First-principles data

crystal; space group; theory; result
Cu₂MgSnSe₄; I4̄; r2SCAN+rVV10, without spin-orbit coupling, at 300 K; "m*_DOS,e 0.07 mₑ; m*_DOS,h 1.66 mₑ"
CdAlSbTe; R3m; r2SCAN+rVV10; "m*_DOS,e 0.11 mₑ; m*_DOS,h 1.04 mₑ; minimum energy separation to the next conduction band for states near the CBM 0.39 eV; m*_e along the lightest axis 0.11 mₑ; m*_e along the heaviest axis 0.12 mₑ; energy separation between the CBM and the opposite-spin conduction band edge 0.00 eV"
Bi15ScO24; Pm; r2SCAN; "m*_DOS,e 0.36 mₑ; m*_DOS,h 3.80 mₑ; minimum energy separation to the next conduction band for states near the CBM 0.47 eV; m*_e along the lightest axis 0.33 mₑ; m*_e along the heaviest axis 0.44 mₑ; energy separation between the CBM and the opposite-spin conduction band edge 0.00 eV"
Cs16Ag8LaSc7Br48; Fm-3m; r2SCAN, without spin-orbit coupling, at 300 K; "m*_DOS,e 12.05 mₑ; m*_DOS,h 2.49 mₑ"
GaAl2N3; Cm; a calculation of effective masses (r2SCAN on HSE06's structure, without spin-orbit coupling); "m*_DOS,e 0.28 mₑ; m*_DOS,h 3.23 mₑ; avg. m_h* 1.86 mₑ; minimum energy separation to the next conduction band for states near the CBM 1.72 eV; m*_e along the lightest axis 0.28 mₑ; m*_e along the heaviest axis 0.29 mₑ"
Li₂BeSiO₄; C222₁; r2SCAN+rVV10; "m*_DOS,e 0.57 mₑ; m*_DOS,h 2.54 mₑ; minimum energy separation to the next conduction band for states near the CBM 2.69 eV; m*_e along the lightest axis 0.57 mₑ; m*_e along the heaviest axis 0.59 mₑ; energy separation between the CBM and the opposite-spin conduction band edge 0.00 eV"
Ga4SnO8; C2/m; r2SCAN+rVV10; "m*_DOS,e 0.28 mₑ; m*_DOS,h 7.11 mₑ; minimum energy separation to the next conduction band for states near the CBM 2.86 eV; m*_e along the lightest axis 0.27 mₑ; m*_e along the heaviest axis 0.31 mₑ; energy separation between the CBM and the opposite-spin conduction band edge 0.00 eV"
AgZnGaTe3; I-42d; r2SCAN+rVV10; "m*_DOS,e 0.10 mₑ; m*_DOS,h 0.72 mₑ; minimum energy separation to the next conduction band for states near the CBM 0.79 eV; m*_e along the lightest axis 0.10 mₑ; m*_e along the heaviest axis 0.11 mₑ; energy separation between the CBM and the opposite-spin conduction band edge 0.00 eV"
ilmenite NaBiO3; R-3; r2SCAN+rVV10; "m*_DOS,e 0.39 mₑ; m*_DOS,h 24.82 mₑ; minimum energy separation to the next conduction band for states near the CBM 2.37 eV; m*_e along the lightest axis 0.36 mₑ; m*_e along the heaviest axis 0.49 mₑ; energy separation between the CBM and the opposite-spin conduction band edge 0.00 eV"
Ca₂CeO₄; Pbam; a calculation of effective masses (r2SCAN on HSE06's structure, without spin-orbit coupling); "m*_DOS,e 22.80 mₑ; m*_DOS,h 3.43 mₑ; avg. m_h* 3.48 mₑ; minimum energy separation to the next conduction band for states near the CBM 0.00 eV; m*_e along the lightest axis 9.27 mₑ; energy separation between the CBM and the opposite-spin conduction band edge 0.00 eV"
α-Ga₄GeO₈; -; r2SCAN; "m*_DOS,e 0.29 mₑ; m*_DOS,h 6.97 mₑ; minimum energy separation to the next conduction band for states near the CBM 2.70 eV; m*_e along the lightest axis 0.27 mₑ; m*_e along the heaviest axis 0.32 mₑ; energy separation between the CBM and the opposite-spin conduction band edge 0.00 eV"
RbScO₂; P6₃/mmc; r2SCAN; "m*_DOS,e 1.56 mₑ; m*_DOS,h 10.33 mₑ; minimum energy separation to the next conduction band for states near the CBM 0.43 eV; m*_e along the lightest axis 0.65 mₑ; m*_e along the heaviest axis 0.78 mₑ; energy separation between the CBM and the opposite-spin conduction band edge 0.00 eV"